DFT results

With HSE06-D3(BJ)//r²SCAN+rVV10, we obtain for the reaction N-Ta(NMe2)4* + NH3 → N-Ta(NH2)(NMe2)3* + HNMe2 (co-reactant's ligand exchange; following N-H* + Ta(NMe2)5 → N-Ta(NMe2)4* + HNMe2; the grafted Ta is bonded to one NH of the surface) on β-Si3N4(0001) surface with 6.0 NH2/nm² and 6.0 NH/nm² (in-plane supercell area 1.50 nm²) (remark: not checked against measurements) an adsorption energy before reaction (negative if bound) of -0.33 eV, a reaction energy with both reactants and products at infinite separation of -0.17 eV, an E(separated products, best site found) − E(separated reactants) of -0.23 eV, a pre-desorption reaction energy, from separated reactants to adsorbed products of -0.20 eV and a product desorption energy of 0.03 eV.
With optB88-vdW//rev-vdW-DF2, we obtain for the surface reaction Ir(CH3CH(CH2)CH3)F5(ads) + H(ads) → IrF5(ads) + CH3CH(CH3)CH3(ads) on Al/Ir-terminated IrAl(110) (remark: this method puts whole depositions too far uphill; a bond is so stretched that an adsorbate may be little more than its pieces) an energy change of the surface reaction, each species adsorbed on its own of -0.53 eV.
Calculations on gaseous MoO(OEt)⁻ (triplet, anion of: ethoxooxomolybdenum) with ωB97M-V//ωB97X-D3(BJ) yield an Eel(quintet) − Eel(triplet) of 0.48 eV.
With CCSD(T)//PBE0-D3(BJ), we obtain for the gas-phase reaction SnH3(SH) → SnH2 + H2S (remark: not checked against measurements) a reaction enthalpy change, ΔH_rxn (298 K) of 124.0 kJ mol⁻¹.
With ωB97M-V//r²SCAN+rVV10, we obtain for the reaction [C4H7O2]* + Ru(tmm)(CO)3 → [C4H7O2]Ru(tmm)(CO)2* + CO (Ru(tmm)(CO)3 = tricarbonyl(trimethylenemethane)ruthenium) at a full inhibitor layer of butanoic acid (bound by nPrCOOH + OH* → C4H7O2* + H2O; 3.4 per nm²), less one molecule per cell, on amorphous SiO2 film surface with an areal OH density of 4.1/nm² (in-plane cell area 1.45 nm²) (remark: not checked against measurements; an unconfirmed saddle; one patch of a glass that a learned potential made; the slab has a lower form) a transition-state energy relative to the separated reactants of 0.96 eV and a surface reaction barrier starting from the adsorbed state of 1.62 eV.
With BEEF-vdW on rescaled rev-vdW-DF2 geometries, we obtain for O migration at Cu(111) (toward the bulk) (2.0 O nm⁻², initial state: lowest-energy site ≤ 2.15 Å deep, final state: lowest-energy site 2.15–4.3 Å deep) a ZPE-uncorrected overall barrier of 1.04 eV.
With PBEsol, we obtain for a substitutional rhenium impurity at the scandium site (Re_Sc) in Al3Sc (Pm-3m) (remark: not checked against measurements) a formation energy above that of the most favorable Re site, at the Al-rich extreme where the formation energy of a native defect falls to zero of 0.00 eV, a formation energy above that of the most favorable Re site, at the Sc-rich extreme where the formation energy of a native defect falls to zero of 2.75 eV and a formation energy above that of the most favorable Re site, for chemical potentials at the middle of their allowed range of 1.06 eV.
Calculations on germanium-doped In2O3 (Ia-3) containing 9.5×10²⁰ cm⁻³ of substitutional Ge_In (3.12% of that sublattice) (neutral dopants periodically arranged on sites of symmetry -3 with 6-fold oxygen coordination, undoped lattice constants from r2SCAN, SOC omitted) with TASK on r²SCAN geometries (remark: not checked against measurements; another form is close in energy, and other methods may prefer it) yield a band velocity at EF normalised to the undoped value after correction for band folding by the dopant array of 1, a spectral weight retained by the unfolded band at EF of 96 %, a Ge character of the band at the Fermi surface of 2.9 % and a contribution of the replaced host atom to the band at the Fermi surface before doping of 1.7 %.
With optB88-vdW//rev-vdW-DF2, we obtain for Ti(N(CH3)2)2Cl adsorbed on Si-terminated C54-TiSi2(111) (remark: the same calculation in rev-vdW-DF2 missed its lab check; some starts fell apart, so it may be short-lived) an E_f [Ti(s)/CH4(g)/NH3(g)/HCl(g)/H2(g) references] of -0.48 eV.
Calculations on a Zn atom (bonded to 4 O; 3.26 Å from the defect) at interstitial H (charge -1; as H on metal; nearest metals Zn at 1.7 Å, Zn at 1.8 Å, Zn at 2.2 Å, Zn at 2.7 Å and Zn at 2.9 Å) in amorphous indium gallium zinc oxide with an atomic ratio of In:Ga:Zn = 1:1:4 with HSE06 on r²SCAN geometries (remark: such values missed their lab check; a learned potential made the glass; usually not the lowest form at this charge) yield a ⁶⁷Zn quadrupolar coupling constant C_Q of -16.1 MHz.
With r²SCAN on r²SCAN+rVV10 geometries, we obtain for a free-standing (100) slab of polar orthorhombic (Pca21) ZrO2 with 6 cation layers (polar axis c, 1×2 cell, bare, doped with 2 Al for Zr and 1 O vacancy per 51 Å² cell, dopants in the middle layers) (remark: not checked against measurements; includes the doped film's leaving its phase) an Al solution energy referenced to α-Al2O3 and m-ZrO2 of 0.639 eV per Al and a magnitude of the doping-induced change in the vacuum-level step of 0.24 eV.
With r2SCAN, we obtain for the nitrogen-hydrogen pair (N_i–H_i) in baddeleyite-type HfO2 (total magnetization (μB): 1 for q = -1, 0 for q = -2, metastable minimum for q = -2) (remark: one charge is never the lowest (negative U); the same atoms are lower as another defect; the host also self-traps holes; from an extrapolated curve; such barriers missed their lab check, and real ones can be far lower) a classical hole capture barrier at charge -2 from the configuration coordinate diagram of 0.13 eV.